Calculated properties

When FrCs₄HBr₄ [I4/m, #87] is calculated with mTASK, the calculated min. direct gap is 6.689 eV.